Simulation summary

PBEsol gives Si₂Ni (Fm3̄m) a calculated bandgap energy of 0.00 eV.
PBE gives TaCrN₂ (P3m1) a ρ of 9.168 g cm⁻³, a mean NN distance of 1.930 Å, an a-axis length of 3.149 Å, a lattice constant c of 5.502 Å and an average nearest-neighbor distance at the 4-coordinate Cr site of 1.891 Å.
PBE predicts that HfTaW₄ (F4̄3m) has a D(E) averaged from about 0.2 eV below to about 0.2 eV above EF of 0.459 states/eV per atom.
MEAM (force field) predicts that CoAl3 (P4/mmm) has a lowest q = 0 optical phonon frequency ν_opt (minus sign if imaginary) of 128.1 cm-1.